Computed values

amorphous InGaZnO₄ (a-InGaZnO₄), O atom (bonded to 1 In and 2 Ga; 3.48 Å from the defect) at interstitial H (charge -1; as a hydroxyl; nearest metals Zn at 2.4 Å, Ga at 2.5 Å, Ga at 2.7 Å, Zn at 2.9 Å and Zn at 2.9 Å) / r2SCAN meta-GGA (remark: not checked against measurements; a learned potential made the glass; it may ionize in a larger cell; metals trap two of the electrons, and in HSE06 such forms are almost never as stable as charge +1; without the cell's charged background, about 0.2 eV higher per unit of positive charge; with the core hole its sign may differ) / initial-state oxygen 1s core-electron binding energy minus its mean value in the film without defects -0.10 eV / defect-induced initial-state shift in the O 1s binding energy of the same atom -0.20 eV